Computed values

## In2Te3 (Cm, no. 8), antimony substituting for tellurium (Sb_Te) (3-fold site), 1 of 21 replaced
DFT-HSE06 results
remark: doubtful: it includes the strain energy of another functional's geometry
substitutional energy: 1.2 eV

## BaScAs (P4/nmm), Pb substituting for As, 1 in 8
optB86b-vdW results
remark: doubtful: it includes the strain energy of another functional's geometry
substitutional energy: 2.0 eV

## HfPd5Al (P4/mmm), Au substituting for Pd (12-fold site), 1 in 20
DFT-r2SCAN results
substitutional energy: 0.3 eV

## GaSc5N6 (C2/m, no. 12), zirconium substituting for scandium (Zr_Sc) (site 2 of 3), 1 of 15 replaced
PET-OMat-S (machine-learned potential) results
substitutional energy: 0.0 eV

## Co3Hf2Sc2 (R-3m, no. 166), niobium substituting for scandium (Nb_Sc), 1 of 8 replaced
DFT-PBEsol results
substitutional energy: 0.8 eV

## Ruddlesden–Popper Sr3Ti2O7 (I4/mmm), S substituting for O (site 1 of 3), 1 in 28
DFT-HSE06 results
substitutional energy: 4.1 eV

## RuMoTaTi (F-43m, no. 216), hafnium substituting for molybdenum (Hf_Mo), 1 of 8 replaced
DFT-PBEsol results
substitutional energy: 0.8 eV

## TiSe (P-6m2, no. 187), iodine substituting for selenium (I_Se), 1 of 18 replaced
r2SCAN+D3(BJ)-ATM results
substitutional energy: 2.5 eV

## Ga2AgSe4 (P-42m, no. 111), copper substituting for silver (Cu_Ag), 1 of 4 replaced
DFT-r2SCAN results
substitutional energy: -0.2 eV

## Rb2NaMgF6 (Fm-3m), Sc substituting for Mg, 1 in 4
WC results
remark: doubtful: it includes the strain energy of another functional's geometry
substitutional energy: -6.2 eV

## MoZrTi2Se8, sulfur substituting for selenium (S_Se) (next to 1 Mo and 2 Ti) in a sheet, 1 of 16 replaced
DFT-PBEsol results
substitutional energy: -0.4 eV

## ZnCuBa2O4 (P4/mmm, no. 123), antimony substituting for copper (Sb_Cu), 1 of 4 replaced
DFT (LDA) results
remark: doubtful: it includes the strain energy of another functional's geometry
substitutional energy: 0.9 eV

## L12 Pd3Ti, antimony substituting for titanium (Sb_Ti), 1 of 8 replaced
PET-OMAD-S (machine-learned potential) results
substitutional energy: 1.2 eV

## PdIrTi6 (Pm-3, no. 200), copper substituting for iridium (Cu_Ir), 1 of 4 replaced
DFT-r2SCAN results
substitutional energy: 2.0 eV

## tetragonal YC2 (I4/mmm, no. 139), molybdenum substituting for yttrium (Mo_Y), 1 of 16 replaced
MS1 results
remark: doubtful: it includes the strain energy of another functional's geometry
substitutional energy: 4.1 eV

## HfCo2Si2 (I4/mmm, no. 139), gallium substituting for silicon (Ga_Si), 1 of 10 replaced
MACE-MPA-0 (machine-learned potential) results
substitutional energy: 1.2 eV

## AgAlS2 (P3m1), Sn substituting for S (4-fold site), 1 in 18
optPBE-vdW results
remark: doubtful
substitutional energy: 4.0 eV

## delta′-NbN, aluminum substituting for niobium (Al_Nb), 1 of 18 replaced
PET-MAD-S 1.6 (machine-learned potential) results
substitutional energy: 1.3 eV

## MgCu2GeTe4 (I-42m), Pd substituting for Cu, 1 in 8
vdW-DF2 results
substitutional energy: 0.2 eV

## Ir2Mg4GeSi (P-6m2, no. 187), antimony substituting for germanium (Sb_Ge), 1 of 4 replaced
DFT-PBEsol results
substitutional energy: 0.6 eV

## AlIn2Sc2N5 (R-3m, no. 166), hafnium substituting for scandium (Hf_Sc), 1 of 8 replaced
DFT-HSE06 results
remark: doubtful: it includes the strain energy of another functional's geometry
substitutional energy: 1.3 eV

## MoSi2-type PdTi2, silver substituting for palladium (Ag_Pd), 1 of 9 replaced
PET-OMat-S (machine-learned potential) results
substitutional energy: 1.4 eV

## Hf3TiS8 (R-3m), Nb substituting for Hf, 1 in 12
r2SCAN+D3(BJ) results
remark: doubtful
substitutional energy: 2.2 eV

## Ge2As2Te5 (P-3m1, no. 164), bismuth substituting for arsenic (Bi_As), 1 of 8 replaced
revTPSS results
remark: doubtful: it includes the strain energy of another functional's geometry
substitutional energy: -0.4 eV